HISS predicts that V2CuSi (P4/mmm) (on the lattice of V2CuAl) (remark: doubtful) has a Fermi-surface average of vF of 5.516 10⁵ m/s.
BEEF-vdW predicts that Y2IrIn (P4/mmm) (remark: doubtful) has a Fermi-surface average of vF of 3.491 10⁵ m/s.
DFT-PBEsol predicts that Ag2ZnSn (Cmmm) (remark: doubtful) has a Fermi-surface average of vF of 9.564 10⁵ m/s.
DFT (LDA) predicts that Ti3Te (Pm-3m) (remark: doubtful) has a Fermi-surface average of vF of 2.670 10⁵ m/s.
DFT (LDA) predicts that ScInAuAl (Pmmm) (on the lattice of ScInGaAl) (remark: doubtful) has a Fermi-surface average of vF of 6.588 10⁵ m/s.
TASK gives LaSbAs (P-6m2) (remark: doubtful) a Fermi-surface average of vF of 7.826 10⁵ m/s.
DFT-PBEsol gives Cr3Co (Pmmm) a Fermi-surface average of vF of 3.101 10⁵ m/s.
DFT-HSE06 predicts that SrPtBi2 (Cmmm) (remark: doubtful) has a Fermi-surface average of vF of 5.642 10⁵ m/s.
HISS predicts that Zr3In (Pmmm) (remark: doubtful) has a Fermi-surface average of vF of 3.194 10⁵ m/s.
DFT-PBEsol gives SrHfAu2 (P4/mmm) (remark: doubtful) a Fermi-surface average of vF of 3.716 10⁵ m/s.
SOGGA predicts that La2Cu (P-3m1) (remark: doubtful) has a Fermi-surface average of vF of 3.119 10⁵ m/s, an unscreened plasma energy averaged over polarisation directions of 3.680 eV, a basal-plane Drude plasma energy ħω_p of 3.437 eV, a direction-averaged ρλ of 15.56 10⁻¹⁶ Ω m² and a ρ0λ within the basal plane of 17.59 10⁻¹⁶ Ω m².
DFT-PBEsol gives ZrGa2 (P6/mmm) (+3% shear strain between [0001] and [11-20]) (remark: doubtful) a Fermi-surface average of vF of 4.768 10⁵ m/s.
LAK gives Au2PdZn (P4/mmm) (remark: doubtful) a Fermi-surface average of vF of 9.159 10⁵ m/s.
DFT-HSE06 gives hcp Ba (P63/mmc) (started as hcp) (remark: doubtful) a Fermi-surface average of vF of 3.505 10⁵ m/s.
TM predicts that Al3Y (Pm-3m) (on the lattice of Mg3Y) (remark: doubtful) has a Fermi-surface average of vF of 5.445 10⁵ m/s.
SOGGA gives CaSn2Sb (P4/mmm) (remark: doubtful) a Fermi-surface average of vF of 7.107 10⁵ m/s.